First-principles data

amorphous phase of InGaZnO4 (3 K/ps quench), O atom (bonded to 1 In and 3 Zn; 3.24 Å from the defect) at an O vacancy (charge +2; the missing O was bonded to 1 In, 1 Ga and 1 Zn; nearest metals Zn at 2.3 Å, Zn at 2.8 Å, Ga at 3.0 Å, Ga at 3.0 Å and In at 3.2 Å) / r²SCAN (remark: not checked against measurements; a learned potential made the glass; without the cell's charged background, about 0.2 eV higher per unit of positive charge; with the core hole its sign may differ) / initial-state chemical shift of the O 1s binding energy from its mean in the defect-free film: 0.24 eV / initial-state O 1s core-level binding energy shift relative to the same atom in the defect-free structure: 0.44 eV